- amorphous In-Zn-O with In:Zn = 1:1, In atom (with a share of the trapped electrons; neighbours O at 2.17, 2.18, 2.28, 2.31 and 2.44 Å; nearest metal In at 2.78 Å; 4.45 Å from the defect) at interstitial H (charge -1; as a hydroxyl; nearest metals In at 2.5 Å, In at 2.5 Å, In at 2.7 Å, Zn at 2.8 Å and In at 2.9 Å): r2SCAN ΔSCF (remark: not checked against measurements; a learned potential made the glass; it may ionize in a larger cell; metals trap two of the electrons, and in HSE06 such forms are almost never as stable as charge +1; without the cell's charged background, about 0.2 eV higher per unit of positive charge) In 3d core-level shift (CLS) from the mean In binding energy in the pristine film -0.30 eV
- single oxygen vacancy flanked by 2 N that substitute for 2 O, near the interface of amorphous SiO2 on amorphous InGaZnO4, 1.6 Å into the a-SiO2 from interface 1: HISS (remark: one site in one model; a metastable level in HSE06; includes a wider rearrangement of the stack; the same calculation in HSE06 missed its lab check) ε(+3/+2) − E_VBM, a-InGaZnO4 2.76 eV, ε(+2/+1) − E_VBM, a-InGaZnO4 1.96 eV
- O interstitial defect in amorphous InGaZnO4, at a site where it rests at charge 0 as a peroxide ion, with O bonded to Ga at 1.87 Å, Zn at 2.24 Å, and O bonded to Zn at 2.02 Å, Zn at 2.17 Å, In at 2.31 Å, Fermi level at the conduction band minimum, against ½O2: HSE06 (relaxed in HSE06) (remark: a learned potential made the glass; not checked against measurements, and a related check on crystals missed; one site in one model) defect formation energy E^f[X^q] for q = -1 0.35 eV, defect formation energy E^f[X^q] for q = -2 -1.01 eV
- amorphous In-Ga-Zn oxide (In:Ga:Zn = 1:1:2), Ga atom (bonded to 4 O; 3.00 Å from the defect) at interstitial H (charge -1; as H on metal; nearest metals Zn at 1.6 Å, In at 1.9 Å, Ga at 2.5 Å, Ga at 3.0 Å and Ga at 3.4 Å): r2SCAN (remark: such values missed their lab check; a learned potential made the glass; usually not the lowest form at this charge; includes a lasting rearrangement of the glass) quadrupole interaction constant C_Q of the ⁷¹Ga nucleus 13.9 MHz, asymmetry parameter of the nuclear quadrupole interaction 0.70